Computed values

TlDyS2 (space group R-3m), Ca on Dy's site / a hydrogen-like model (on r2SCAN+rVV10's band mass) (remark: a hydrogen-like estimate; 4f levels left out) / defect's deepest level, from the nearer band edge 0.01 eV / defect's acceptor level, above the valence-band top 0.01 eV
Zn5Te4Se (space group P3m1), Li on Zn's site / a hydrogen-like model (on r2SCAN+rVV10's band mass) (remark: a hydrogen-like estimate) / defect's deepest level, from the nearer band edge 0.10 eV / dopant acceptor level above the valence-band top 0.10 eV
LiNbO3-type ZnSnO₃, Mn at an interstitial site / r2SCAN, against HSE06's band edges / defect's deepest level, from the nearer band edge 1.36 eV
Bi2S3 (space group Pnma), interstitial H / r2SCAN+rVV10, against HSE06's band edges / defect's deepest level, from the nearer band edge 0.25 eV / defect's donor level, below the conduction-band bottom 0.25 eV / defect's acceptor level, above the valence-band top 1.73 eV / formation energy of interstitial H⁺ at the valence-band top -0.47 eV
monoclinic GaTe (space group C2/m, monoclinic), H at an interstitial site / r2SCAN+rVV10, against HSE06's band edges / defect's deepest level, from the nearer band edge 0.81 eV / defect's donor level, below the conduction-band bottom 0.87 eV / defect's acceptor level, above the valence-band top 0.81 eV / formation energy of interstitial H⁺ at the valence-band top 0.89 eV
C₂Te₂F₆ (space group P2₁/c, monoclinic), H at an interstitial site / r2SCAN+rVV10, against HSE06's band edges / defect's deepest level, from the nearer band edge 1.24 eV / defect's donor level, below the conduction-band bottom 3.24 eV / defect's acceptor level, above the valence-band top 2.19 eV / formation energy of interstitial H⁺ at the valence-band top 0.29 eV
Ag₃Cu₃P₂S₈ (space group P1, triclinic), Pd replacing Ag / r2SCAN, against HSE06's band edges / defect's deepest level, from the nearer band edge 1.15 eV / dopant acceptor level above the valence-band top 1.19 eV
Cu₃PSe₂S₂ (space group Pmn2₁, orthorhombic), Ni replacing Cu / r2SCAN, against HSE06's band edges / defect's deepest level, from the nearer band edge 0.39 eV / dopant acceptor level above the valence-band top 1.18 eV
HfTiO₄ (space group P1̄, triclinic), Sc at an interstitial site / r2SCAN, against HSE06's band edges / defect's deepest level, from the nearer band edge 1.41 eV
MgHg₂S₃ (space group Imm2, orthorhombic), Co at an interstitial site / r2SCAN+rVV10, against HSE06's band edges / defect's deepest level, from the nearer band edge 0.18 eV
anti-Ruddlesden–Popper Ca₄Bi₂O, Ge replacing Bi / a hydrogen-like model (on r2SCAN+rVV10's band mass) (remark: a hydrogen-like estimate) / defect's deepest level, from the nearer band edge 0.01 eV / Ge's acceptor level above the valence-band top 0.01 eV
Ag2TiTe3 (space group C2/m), interstitial H / r2SCAN+rVV10, against HSE06's band edges / defect's deepest level, from the nearer band edge 0.11 eV / defect's donor level, below the conduction-band bottom 0.57 eV / defect's acceptor level, above the valence-band top 0.11 eV / formation energy of interstitial H⁺ at the valence-band top 1.60 eV